Calculated properties

pilsenite (Bi4Te3), Ti at the Bi position (Ti_Bi) (3-fold site), substitution level 1/16
functional: MACE-MPA-0 (machine-learned potential)
ΔE_sub: 0.96 eV

ZrHfN (space group #156), (11-20) face, thickness t = 14.5 Å
functional: mBEEF
computed energy band gap: 0.00 eV

RhFeBaP2 (space group #119)
functional: PBEsol
C33: 126.8 GPa
C44: 46.12 GPa
polycrystalline Poisson's ratio ν (Hill average): 0.252
longitudinal acoustic velocity (polycrystalline average): 5.238 km s⁻¹
transverse sound velocity v_t of the polycrystalline aggregate: 3.018 km s⁻¹
Debye temperature (elastic): 378.6 K

Cs2Li3At5 (space group C2/m), Pb substituting for Li (6-fold site), 1 in 9
functional: HLE16
total spin magnetic moment of the cell: 0.990 Bohr magnetons
largest on-site spin moment: 0.392 Bohr magnetons

GaCoTi2 (space group #123)
functional: r²SCAN+rVV10
computed energy band gap: 0.00 eV

Al6PSb5 (space group #25)
functional: N12-SX
computed energy band gap: 1.36 eV

PbAt2 (space group #186), sheet, 1 monolayer
functional: mBEEF
computed energy band gap: 2.34 eV

CrAsSe (space group #198), (001) face, thickness t = 12.1 Å
functional: r2SCAN
surface energy: 0.82 J/m^2

Cu2SiTe4 (space group #121), I at the Te position (I_Te), with 3.12% iodine
functional: LDA
density of states within about 0.4 eV of the Fermi energy: 0.603 states/eV per atom

Ta7Nb7V7C12P2 (space group P1), close pair
functional: LDA
remark: doubtful: it includes the strain energy of another functional's geometry
pair interaction energy (negative = attractive): -1.194 eV

Ni3Pt3Hf2 (space group #194)
functional: r2SCAN
density of states within about 0.4 eV of the Fermi energy: 0.195 states/eV per atom

Bi6Ga5In (space group #12)
functional: MACE-MPA-0 (machine-learned potential)
remark: doubtful
alloy formation enthalpy from the P4/mmm parent compounds InBi and GaBi: 4.676 meV atom⁻¹

Al3In5Sb8 (space group #8), neutral Sb vacancy (V_Sb) (site 6 of 8), 48 atoms per supercell, pure elements as reference
functional: r2SCAN
remark: doubtful
E_f: 2.47 eV

NaInP (space group C2/m), neutral Na vacancy, 36-atom cell
functional: r²SCAN+rVV10
computed widest DOS gap near the Fermi level E_F: 0.786 eV
computed HOMO-LUMO energy gap ΔE_HL: 0.000 eV

NiIr2Sc3 (space group #164), Pd at the Ir position (Pd_Ir) (site 2 of 3), substitution level 1/12
functional: HSE06
density of states within about 0.4 eV of the Fermi energy: 0.404 states/eV per atom

CuGe2P3 (space group Cc), neutral Ge-on-P antisite (site 2 of 3), 36-atom cell, from the pure elements
functional: r²SCAN+D3(BJ)+SOC
remark: doubtful: it includes the strain energy of another functional's geometry
E_f: 0.63 eV

Mn3RhTe8 (space group #166), sheet, N = 2 layers
functional: PBEsol
electron work function: 4.92 eV

Cu2NiSc3 (space group #65), (010) face, thickness t = 20.2 Å
functional: HSE06
computed energy band gap: 0.00 eV

InAl4P2As3 (space group Imm2), (100) surface, 6.0 Å film
functional: HSE06
computed energy band gap: 0.67 eV

strontium tellurate (space group #15)
functional: r2SCAN
computed energy band gap: 2.07 eV

InZn3Ag3 (space group #176), neutral Ag vacancy (V_Ag), periodic cell with 28 atoms
functional: SG4
density of states within about 0.4 eV of the Fermi energy: 0.269 states/eV per atom

orthorhombic tungsten trioxide (space group #60), Hf at the W position (Hf_W), substitution level 1/8
functional: HSE06
remark: doubtful: the k-mesh, or the interpolation on it, may be too coarse
computed widest DOS gap near the Fermi level E_F: 2.558 eV
total spin magnetic moment of the cell: 0.500 Bohr magnetons
largest on-site spin moment: 0.077 Bohr magnetons
experiment: WO3 (P21/c): band gap = 2.7 eV (n-type)

Mn3Sn (space group P63/mmc), (0001) surface, 8.5 Å film
functional: PBEsol
density of states within about 0.2 eV of the Fermi energy: 1.149 states/eV per atom
electron spin polarization in an energy window around E_F: -2.56 %
largest on-site spin moment: 2.599 Bohr magnetons

Mg6ZnAl (space group C2/m), Li substituting for Zn, 1 in 4
functional: r2SCAN
ΔE_sub: -0.08 eV

InCuAu (space group #107)
functional: LAK
remark: doubtful: it includes the strain energy of another functional's geometry
ΔE_f: -0.03 eV/atom

β-tungsten monoboride, P at the B position (P_B), with 7.14% phosphorus
functional: r2SCAN
unit cell dimension a: 3.176 Å
b-axis lattice constant: 8.461 Å
lattice parameter c: 3.150 Å
mean distance between the dopant and its 2 nearest neighbours: 2.095 Å
change in average atomic volume: 2.293 %

MnMgO2 (space group #12)
functional: PBEsol+DMFT
maximum PM-phase persistent d-shell moment: 4.845 Bohr magnetons
max. instantaneous d moment: 4.861 Bohr magnetons

PdCuAl2 (space group Fm-3m), (110) surface, 8.5 Å film
functional: PBEsol
surface energy: 1.31 J/m^2

Pt6Co7 (space group #166), (10-11) face, thickness t = 4.0 Å
functional: PBEsol
density of states within about 0.2 eV of the Fermi energy: 1.141 states/eV per atom
electron spin polarization in an energy window around E_F: -63.48 %
largest on-site spin moment: 2.026 Bohr magnetons

Zn2RbCsP2 (space group #164), Ba at the Cs position (Ba_Cs), substitution level 1/4
functional: PBEsol
remark: doubtful
total spin magnetic moment of the cell: 0.222 Bohr magnetons
largest on-site spin moment: 0.043 Bohr magnetons

TaV3Fe4P4 (space group Pm)
functional: PET-OMat-S (machine-learned potential)
volume per atom: 11.8 Å3/atom

AuKRbAs (space group #40), Zn at the Au position (Zn_Au), substitution level 1/8
functional: Hartree-Fock
remark: doubtful: the k-mesh, or the interpolation on it, may be too coarse
computed widest DOS gap near the Fermi level E_F: 4.017 eV
computed HOMO-LUMO energy gap ΔE_HL: 4.017 eV